Crystal  System  Theory  Remark  Equilibrium trap charge state with EF at Ev of a-InGaZnO4 [e]  Stable charge state with the Fermi level at the conduction band minimum of a-InGaZnO4 [e]
interstitial H near the interface of amorphous SiO2 on amorphous InGaZnO4  0.6 Å into the amorphous SiO2 from interface 2, bonded to 1 O at charge +1, bonded to 1 Si at charge -1  TASK  one site in one model; shallow levels aren't counted; its depth differs with its charge  1  -1